DFT results

With MS-B86bl, we obtain for PtNi2Cu3Al6 (space group Fmm2) a DOS within ~0.4 eV of E_F of 0.240 states/eV per atom.
With DFT-PBEsol, we obtain for BaPr2CuO5 (space group P4/mbm) a DOS within ~0.4 eV of E_F of 1.194 states/eV per atom, a spin polarization near the Fermi level of 91.78 % and a largest atomic spin magnetic moment of 1.587 μB.
Calculations on a (110) slab of Mg5Rh4In (space group P4/mmm) (8.8-Å-thick slab) with BEEF-vdW yield a WF of 4.40 eV.
Calculations on Rh2Ni3 (space group R-3m) with DFT-HSE06 yield a total magnetic moment per atom of 0.76 Bohr magnetons per atom.
With DFT-PBEsol, we obtain for a neutral Mg-on-Ba antisite in Ba2Mg6Ga3 (space group P31m) (33-atom cell) (remark: doubtful: the cell's symmetry or starting geometry may have kept it from a lower structure) a DOS within ~0.4 eV of E_F of 0.627 states/eV per atom.
With DFT-HSE06, we obtain for iridium replacing vanadium (Ir_{V}) in lutetium orthovanadate (space group C2/c) (substituted fraction x = 1/4) (remark: doubtful: it includes the strain energy of another functional's geometry) an energy of substitution of 8.37 eV.
With DFT-r2SCAN, we obtain for a (11-20) slab of ordered Cd0.75Hg0.25S0.5Te0.5 (space group P3m1) (8.7-Å-thick slab) a surface energy per unit area of 0.19 J m-2.
With DFT-PBEsol, we obtain for TlPtAsO6 (space group P312) a mean atomic volume of 11.8 Å³ per atom.